Simulation summary

## Al<sub>3</sub>GeW<sub>2</sub> in #38
PBEsol results
remark: doubtful: the cell and its end members may not have kept one structure
energy of mixing from WGe2 and WAl2 in the I4/mmm structure: -30.20 meV/atom

## CdMgSSe(010) surface in #26, film thickness 14.4 Å
HSE06 results
mean distance to the nearest neighbour: 2.505 Å
distance between the film's outermost nuclei: 12.35 Å
shortest distance between two atoms: 2.459 Å

## RhPtCu4 in P4/mmm, (110) surface, 5.7 Å film
TM results
remark: doubtful: it includes the strain energy of another functional's geometry
surface energy: 2.4 J/m2

## A15 InNb<sub>3</sub>, Cr substitutional on Nb, substitution level 1/24
HSE03 results
remark: doubtful
net spin moment of the cell: 4.653 μB

## Cs<sub>2</sub>GeI<sub>4</sub> in #139, neutral antisite Ge on the I sublattice (next to 2 Ge), cell size N<sub>atoms</sub> = 35
r²SCAN+rVV10 results
net spin moment of the cell: 1 μB
largest spin moment on one atom: 0.371 μB

## SrMgPd4Sn2 in R-3m, (11-20) surface, 4.5 Å film
PBEsol results
surface energy: 1.0 J/m2

## GaIrSc(100) surface in #62, film thickness 6.3 Å
r2SCAN results
surface energy: 1.6 J/m2

## AuMg<sub>2</sub>Rh(110) surface in #123, film thickness 11.4 Å
WC results
work function: 4.1 eV

## In<sub>2</sub>PdZr in #123
PBEsol results
density of states within about 0.2 eV of the Fermi level: 0.415 states/eV per atom
mean Fermi velocity: 5.984 10⁵ m/s
shear modulus (Hill average): 47.20 GPa
Young's modulus (Hill average): 125.0 GPa
elastic constant C11: 162.3 GPa
elastic constant C12: 89.77 GPa

## Cl<sub>4</sub>MgTl<sub>2</sub>(100) surface in #12, film thickness 11.6 Å
vdW-DF-C09 results
ionization energy: 6.2 eV

## Ba2Zn4InGe3 in P-4m2, Cd substituting for In, 1 in 4
HSE06 results
substitution energy: 0.4 eV

## BeTe<sub>4</sub>Zn<sub>3</sub> in #215, Se substitutional on Te, substitution level 1/16
HSE06 results
remark: doubtful: it includes the strain energy of another functional's geometry
substitution energy: -0.5 eV

## Mo<sub>2</sub>Se<sub>5</sub>Ta<sub>2</sub>Te<sub>3</sub> in #156, neutral Se vacancy (site 2 of 5), cell size N<sub>atoms</sub> = 36
r²SCAN+rVV10 results
density of states within about 0.4 eV of the Fermi level: 0.274 states/eV per atom
spin polarisation near the Fermi level: -20.73 %
net spin moment of the cell: 5.019 μB
largest spin moment on one atom: 0.465 μB

## CrB-type niobium monoboride(100) surface in #63, film thickness 8.2 Å
r2SCAN results
work function: 4.0 eV
lab value: NbB (Cmcm): work function = 3.61 eV (298 K)

## Zr2TiNi in P4mm
MACE-MPA-0 (machine-learned potential) results
lowest optical phonon at the zone centre (negative if imaginary): 92.73 cm⁻¹

## AlRu<sub>4</sub>Ti<sub>3</sub>(100) surface in #139, film thickness 6.4 Å
PBEsol results
calculated band gap: 0.0 eV

## ClF<sub>2</sub>K(11-20) surface in #166, film thickness 13.0 Å
PBEsol results
surface energy: 0.2 J/m2

## Co<sub>8</sub>Cu<sub>2</sub>NbTi in #8, Zn substitutional on Cu (next to 12 Co, 3 Cu and 1 Nb), substitution level 1/6
PBEsol results
density of states within about 0.4 eV of the Fermi level: 1.353 states/eV per atom
spin polarisation near the Fermi level: -35.84 %
net spin moment of the cell: 19.9 μB
largest spin moment on one atom: 1.307 μB

## nickel monosilicide(100) surface in #59, film thickness 5.9 Å
PBEsol results
surface energy: 1.8 J/m2

## Nb<sub>2</sub>Ru(10-10) surface in #164, film thickness 3.9 Å
AM05 results
work function: 3.4 eV

## F<sub>6</sub>SnSr in #148, In substitutional on Sn, substitution level 1/4
BEEF-vdW results
remark: doubtful: it includes the strain energy of another functional's geometry
substitution energy: 3.5 eV

## Hf2CN in R3m, neutral C interstitial, 28-atom cell
OFR2 results
density of states within about 0.4 eV of the Fermi level: 0.286 states/eV per atom

## Ga7P5Sb2 in Cm, Zn substituting for Ga (site 3 of 7), 1 in 21
r²SCAN+rVV10 results
remark: doubtful
net spin moment of the cell: 0.110 μB
largest spin moment on one atom: 0.015 μB

## Ba2PdGe in R3m
PBEsol results
volume: 37 Å³/atom

## tetragonal rubidium hexaiodotellurate(IV), neutral I vacancy (3-fold site), cell size N<sub>atoms</sub> = 36
r2SCAN results
net spin moment of the cell: 1 μB
largest spin moment on one atom: 0.388 μB

## Ge<sub>3</sub>NiSr in #107
HSE06 results
calculated band gap: 0.0 eV

## B<sub>2</sub>Ga<sub>2</sub>InN<sub>5</sub> in #1
r2SCAN results
density: 6.025 g/cm³
mean distance to the nearest neighbour: 1.709 Å
lattice constant a: 5.268 Å
lattice constant b: 6.035 Å
lattice constant c: 6.618 Å
mean distance from Ga to its 4 nearest neighbours: 1.950 Å

## Al<sub>12</sub>Co<sub>7</sub> in #2, Ge substitutional on Al (site 4 of 6), substitution level 1/24
rev-vdW-DF2 results
remark: doubtful: it includes the strain energy of another functional's geometry
substitution energy: 0.4 eV

## F<sub>3</sub>MoNa<sub>3</sub>O<sub>3</sub> in #146
PBEsol results
energy of formation: -2.5 eV/atom

## Ag<sub>2</sub>BaSn<sub>2</sub>(100) surface in #139, film thickness 4.8 Å
r²SCAN+SOC results
density of states within about 0.2 eV of the Fermi level: 0.804 states/eV per atom

## Cd2Zn3S2Se3 in R3m, (11-20) surface, 4.0 Å film
BEEF-vdW results
remark: doubtful: it includes the strain energy of another functional's geometry
surface energy: 0.3 J/m2

## NiPd<sub>2</sub>Sc in #123
MACE-MPA-0 (machine-learned potential) results
bulk modulus: 139 GPa